Calculated properties

O-site vacancy in a low-density amorphous InGaZnO4 model (5.24 g/cm³), 168-atom sample no. 8, Fermi level at the conduction band minimum, against ½O2
functional: HSE06 (relaxed in HSE06)
remark: a learned potential made the glass; not checked against measurements
lowest defect formation energy over all sites, charge state +2: 2.72 eV